r2SCAN gives Cr at the Σ5 (001) twist grain boundary in bcc Mo (one solute atom per 0.99 nm²) (remark: not checked against measurements) a surface segregation energy from a substitutional site in bulk Mo, solute at its most stable site on either fracture surface (negative if bound) of -0.24 eV.